AlAu<sub>4</sub>Ag<sub>2</sub>Ca [R-3m] / DFT (r2SCAN) / V<sub>zz</sub>(Ca): 0.43 ×10²¹ V/m² / η of the EFG at Ca: 0.00 / Ca quadrupolar coupling constant C<sub>Q</sub> (absolute value): 0.428 MHz / max. NQR freq. (Ca): 0.092 MHz / V<sub>zz</sub>(Ag): 0.58 ×10²¹ V/m² / η of the EFG at Ag: 0.00
Fe3Ni [P4/mmm] / DFT (r2SCAN) / V<sub>zz</sub>(Ni): -1.66 ×10²¹ V/m² / η of the EFG at Ni: 0.00 / Ni quadrupolar coupling constant C<sub>Q</sub> (absolute value): 6.52 MHz / max. NQR freq. (Ni): 3.26 MHz
C<sub>12</sub>H<sub>12</sub>MnN<sub>10</sub>O<sub>2</sub> [P2<sub>1</sub>/c] / r²SCAN+rVV10 / V<sub>zz</sub>(Mn): -2.76 ×10²¹ V/m² / η of the EFG at Mn: 0.50 / Mn quadrupolar coupling constant C<sub>Q</sub> (absolute value): 22.0 MHz / max. NQR freq. (Mn): 6.31 MHz / V<sub>zz</sub>(O): -11.7 ×10²¹ V/m² / η of the EFG at O: 0.79
NiCu<sub>2</sub>TeO<sub>6</sub> [I2<sub>1</sub>2<sub>1</sub>2<sub>1</sub>] / r²SCAN+U / V<sub>zz</sub>(Te): -3.14 ×10²¹ V/m² / η of the EFG at Te: 0.38